1. gas-phase EI fragmentation AlH(OSiH$_{3}$) + e⁻ → [SiH$_{3}$O]⁺ (rearrangement ion) + AlH + 2e⁻: r2SCAN-D4//ωB97X-D3(BJ) (remark: not checked against measurements) reaction threshold energy from thermochemistry at 0 K 10.85 eV
2. electron-impact fragmentation of SiHCl$_{2}$I gas into the cation SiHClI⁺ and the atomic anion Cl⁻: ωB97M-V//ωB97X-D3(BJ) (remark: not checked against measurements) reaction threshold energy from thermochemistry at 0 K 8.56 eV
3. gas-phase dissociative ionization e⁻ + WF6(NMe3) → WF5(NMe3) + F⁺ + 2 e⁻: r2SCAN-D4//ωB97X-D3(BJ) (remark: not checked against measurements) reaction threshold energy from thermochemistry at 0 K 21.74 eV
4. electron-attachment-induced cleavage of vapor-phase AlH$_{2}$(SH) into neutral AlH(SH) and the atomic hydrogen anion: ωB97M-V//ωB97X-D3(BJ) (remark: not checked against measurements) reaction threshold energy from thermochemistry at 0 K 2.85 eV